First-principles data

Crystal, System, Method, Remark, Isotropic component of the germanium-73 hyperfine tensor [MHz], ⁷³Ge axial hyperfine parameter b (defined by A∥ = a + 2b) [MHz]
alpha-germanium, "substitutional Ru, at the measured lattice, charge -1, spin 1/2, about C3v symmetry, nucleus: Ge with 4 Ge at 2.44 to 2.45 Å, 8.08 Å from the atom with the most spin, mean of 3 alike", DD-PBE0 on HSE06 geometries, sensitive to the k-mesh; the isotropic part lacks core polarization, -9.68, -0.22